Simulation summary

When the (001) surface of Mg2B24C (space group P-4n2) (ending in half a plane of B over 10 B, from the bulk band edges) is calculated with HSE, the ionization energy is 6.38 eV. We ran r²SCAN on an InGeTaS₅(101) slab (space group P1̄, no. 2) (3 S termination above InS₂, from the bulk band edges) and found that its ionization energy is 5.88 eV. We ran r²SCAN on the (103) surface of Sr3Cu2Sc2O5S2 (space group I4/mmm) (ending in ScO (out of CuScO2) over O, from the bulk band edges) and found that its ionization energy is 3.44 eV. When a Ca₂Ti₇O₁₆(0001) slab (space group R3̄, no. 148) (3 O termination above 3 Ti, from the bulk band edges) is calculated with HSE, the ionization energy is 8.25 eV.